r²SCAN run on Zr4MgC3 [R-3m, No. 166] finished: calculated Eg = 0.0 eV
r²SCAN run on Ga2Mo [Cmcm, No. 63] finished: volume per atom = 15 Å³/atom
r²SCAN+rVV10 run on AlInSe3 (10-10) surface [P61, No. 169] finished: γ_surf = 0.5 J m-2
r²SCAN run on BiPr3O6 (111) surface [Ia-3, No. 206] finished: H2 adsorption energy ΔE_ads in the molecular state from r2SCAN = -0.10 eV
r²SCAN run on In3GaN4 [P63mc] finished: theoretical density = 6.76 g/cm³, signed distance to the hull of all other phases (positive above) = 22 meV/atom, energy of cohesion = 3.87 eV/atom
r²SCAN run on TaMnO4 [I41md, No. 109] finished: ΔEf = -2.7 eV/atom
the study of doping limits (r²SCAN, against HSE06's band edges) run on HfLi2N2 [P-3m1, No. 164] finished: EC − EF at the n-type doping limit = 0.21 eV, lowest Fermi level attainable by p-type doping, referenced to the VBM = 0.40 eV, higher of the two doping limits, each measured into the gap from its band edge = 0.40 eV
r²SCAN run on Ho6Ni2Ga [Immm], (110) surface, no spin finished: γ_surf = 1.2 J m-2